First-principles data

tetragonal Pd14InTe (No. 123) | DFT-r2SCAN | DOS at E_F with SOC 0.87 per eV per atom
tetragonal HfIn3 (No. 139) | DFT-r2SCAN | ħω_p 4.74 eV | rms band velocity at the Fermi level 7.95 ×10⁵ m/s | resistivity–mean free path product (ρλ) 18.0 ×10⁻¹⁶ Ω m² | lowest plasma frequency ω_p 4.38 eV | maximum Drude plasma frequency 4.91 eV | resistivity–mean free path product along the best axis 17.4 ×10⁻¹⁶ Ω m²